Calculated properties

crystal, symmetry, case, functional, result
tetragonal titanium diantimonide, "I4/mcm, #140", -, r²SCAN, formation energy from the elements -0.42 eV per atom
rock-salt BaTe, Fm-3m, "+2% biaxial strain in the (110) plane, other dimensions held", PBE+D3(BJ), calculated bandgap energy 1.49 eV